Simulation summary

Formula; Case; Theory; Remark; O 1s chemical shift in binding energy, referenced to the average of all O sites in the defect-free film [eV]
amorphous In-Ga-Zn-O (In:Ga:Zn = 1:1:2); "O atom (of a hydroxyl; neighbours In at 2.18 Å (which has 6 O), In at 2.19 Å (6 O); H at 0.970 Å; 0.97 Å from the defect) at interstitial H (charge +1; as a hydroxyl; nearest metals In at 2.7 Å, In at 2.8 Å, Zn at 2.9 Å, Zn at 2.9 Å and Ga at 3.1 Å)"; r2SCAN ΔSCF; "a learned potential made the glass; without the cell's charged background, about 0.2 eV higher per unit of positive charge"; 0.97
non-crystalline InGaZnO4 formed by cooling at 3 kelvin per picosecond; "O atom (neighbours Zn at 1.88 Å (which has 4 O), Zn at 1.93 Å (4 O), Zn at 2.11 Å (4 O), In at 2.13 Å (3 O); 2.5 Å from the defect) at an O vacancy (charge 0; the missing O was bonded to 2 In and 2 Zn; nearest metals In at 1.9 Å, In at 1.9 Å, Zn at 2.2 Å, Zn at 2.3 Å and Ga at 3.4 Å)"; LAK ΔSCF on r2SCAN geometries; "not checked against measurements; a learned potential made the glass"; 0.04